Simulation summary

Q: What does transition-state theory on r2SCAN+rVV10 (no better than guessing on published processes) give for the initial uptake of tricarbonyl(trimethylenemethane)ruthenium after the inhibitor trimethoxy(propyl)silane (100 Pa; a layer with a one-molecule gap in each cell wherever it stays) on amorphous MoO$_{3}$ slab model of molybdenum native oxide with 4.1 OH/nm² compared to an amorphous SiO$_{2}$ slab with 4.1 OH/nm² (precursor at 10 Pa) (remark: this method missed its lab check on sticking probabilities; first steps on ideal surfaces, not a film's selectivity; one patch of a glass that a learned potential made; the limits are for a further step that takes 1 s or no time; the reference surface relaxed to a lower form; the slab has a lower form; this approach missed its lab check on selectivity; uptake on oxidised Mo is rough)?
A: The lower bound of log10 of the oxidized-Mo-to-SiO$_{2}$ uptake-rate ratio at 250 °C is 1.4, the lower bound of log10 of the oxidized-Mo-to-SiO$_{2}$ uptake-rate ratio at 350 °C is -0.6, the upper limit of log10 of the uptake rate on oxidized Mo over that on SiO$_{2}$ at 250 °C is 2.9 and the upper limit of log10 of the uptake rate on oxidized Mo over that on SiO$_{2}$ at 350 °C is 5.3.